gas-phase ion-pair formation e⁻ + ScCl3(NCMe) → ScCl3⁻ + MeCN⁺ + e⁻, NCMe: acetonitrile by CCSD(T)//ωB97X-D3(BJ) (remark: not checked against measurements) -> thermochemical threshold energy at 0 K 11.88 eV
bare wurtzite ZnO(10-10), ordered monolayer of the carboxylic acid C5H10O2 (R-COOH → RCOO* + H*, R = butyl, H* on a surface anion), molecular coverage 3.98 nm⁻², 2 per periodic cell by BEEF-vdW on rev-vdW-DF2 geometries (remark: this kind of calculation missed its lab check; such changes were mostly too negative) -> change in work function on coating (the step in the vacuum level, with no band bending) -0.44 eV
rutile-based superlattice of TiO2 and HfO2 layered parallel to the (101) plane, 3/1 cation-layer sequence, stress-free, sp. gr. P21/c, ideal rutile axis convention by r2SCAN+rVV10 (remark: this method missed its lab check; the rutile cell can't hold a distortion that may lower it; functionals disagree on whether it's polar; undoped rutile TiO2 comes out much too soft) -> soft-mode frequency along a 57 cm-1, soft-mode frequency along b 48 cm-1, soft-mode frequency along c 57 cm-1, soft-mode share of the ionic permittivity along a 0.36, soft-mode share of the ionic permittivity along b 0.73, soft-mode share of the ionic permittivity along c 0.45
InGaZnO4 (amorphous, quench rate = 3 K/ps), nearest metal to an H on metal at an O vacancy holding two H (charge 0) by LAK ΔSCF on r2SCAN geometries (remark: not checked against measurements; a learned potential made the glass; some sites include a lasting rearrangement of the glass) -> core-level In 3d binding-energy shift (relative to its element's mean in the defect-free film, mean over 7 sites where that is In) 0.05 eV, core-level In 3d binding-energy shift (relative to its element's mean in the defect-free film, lowest of 7 sites where that is In) -0.31 eV
ZrSi2 (space group Cmcm), dissolved In, rich limits set by the pure elements or spontaneous vacancies, ignoring other compounds by RPBE on r2SCAN geometries (remark: the same calculation in r2SCAN missed its lab check) -> equilibrium activation energy of diffusion by Si vacancies, from its most stable site (Zr-rich) 1.03 eV, equilibrium activation energy of diffusion by Si vacancies, from its most stable site (Si-rich) 1.86 eV
Ga dangling-bond centre with two As and one O neighbours near the interface of Al2O3 and cation-terminated In0.5Ga0.5As(001), 0.5 Å into the In0.5Ga0.5As from interface 2, the lower cation-terminated (001) face of In0.5Ga0.5As against Al2O3, total charge 0, reaction: Ga-H + NH3 → Ga-NH2 + H2 by r2SCAN (remark: one path at one site in one model; only H's modes are counted; not checked against measurements) -> zero-point correction to the forward barrier (with hydrogen) -0.119 eV, zero-point correction to the forward barrier (with deuterium) -0.084 eV, zero-point correction to the reverse barrier (with hydrogen) 0.030 eV, zero-point correction to the reverse barrier (with deuterium) 0.021 eV, zero-point correction to the reaction energy (with hydrogen) -0.149 eV, zero-point correction to the reaction energy (with deuterium) -0.106 eV
monoclinic HfO2 (space group P21/c), Sn on Hf's site next to Zr on Hf's site, charge -1, spin 1/2, about C1 symmetry, nucleus: O with 2 Hf at 2.01 to 2.10 Å and 1 Sn at 2.07 Å, 2.07 Å from the atom with the most spin by DD-PBE0 on HSE06 geometries (remark: this charge is never the stable one) -> isotropic ¹⁷O hyperfine coupling a -63.6 MHz, axial ¹⁷O hyperfine coupling b (A∥ = a + 2b) -9.58 MHz, quadrupole coupling eQVzz/h of ¹⁷O -2.05 MHz, net spin on the atom (in its Voronoi cell) 0.062 electrons
α-Al2O3 (space group R-3c), F_O-Hf_Al complex, most favourable atomic arrangement for each defect charge by DD-r2SCAN (remark: not checked against measurements) -> lowest principal value of the elastic dipole (positive if it expands the crystal) (charge 0) 22.9 eV, middle principal value of the elastic dipole (positive if it expands the crystal) (charge 0) 33.2 eV, highest principal value of the elastic dipole (positive if it expands the crystal) (charge 0) 36.2 eV
wz-GaN:Li,Ta with 16.7% Li and 16.7% Ta as percentages of all cation sites, no applied stress, one SQS realization with cell contents Ga32Li8Ta8N48 by PBEsol (remark: the same calculation in HSE06 missed its lab check) -> calculated band gap (counting any defect levels) 0.5 eV
gas-phase addition pathway from CrO2Cl2 + CH3OH to Cr(OHCH2O)(OH)Cl2 by ωB97X-D3(BJ) -> Hirshfeld charge on the Cr in the first reactant 0.70 e, H-C distance (reacting bond in the second reactant) 1.10 Å, H-C Mayer bond order (reacting bond in the second reactant) 0.99
polar orthorhombic (Pca21) Hf0.5Zr0.5O2, (011) film at -3% biaxial strain, one quasi-random Hf16Zr16O64 cell, uniform polarization reversal through the tetragonal structure by HSE06 on r2SCAN+rVV10 geometries (remark: not checked against measurements) -> switching barrier 45.9 meV per formula unit
a-In-Ga-O (cation ratio In:Ga = 1:1), O atom (neighbours Ga at 1.96 Å (which has 5 O), Ga at 1.99 Å (4 O), In at 2.31 Å (6 O), In at 2.41 Å (7 O); 2.33 Å from the defect) at an O vacancy with one H 3.1 Å away (charge 0; as H on metal; the missing O was bonded to 1 In and 2 Ga; the metals nearest to the vacant site are Ga at 1.9 Å, Ga at 2.2 Å, In at 2.2 Å, Ga at 2.6 Å and Ga at 3.5 Å) by r2SCAN (remark: a learned potential made the glass; it may ionize in a larger cell; this form is never the stable one in HSE06) -> net s spin on the atom (in its PAW sphere) 0.004 electrons, net p spin on the atom (in its PAW sphere) 0.046 electrons